Computed values

formula & functional & remark & result \\
\hline
single Cu adatom on C-covered Pt(111) (θ_C = 0.25 ML) & GGA-PBEsol & not checked against measurements; the added element's arrangement is assumed & lowest-barrier direction's hop activation energy 0.578 eV \\
Mg monomer on Rh(100) & r2SCAN+rVV10 & this method missed its lab check on barriers; the program warned about an electronic state & lowest-barrier direction's hop activation energy 0.538 eV \\
isolated In adatom on Cl-terminated Si(100)-(2×1) (one Cl per dimer atom) & rev-vdW-DF2 & the same calculation in r2SCAN+rVV10 missed its lab check on barriers & lowest-barrier direction's hop activation energy 0.304 eV; ΔE_hop, second easiest direction 0.344 eV \\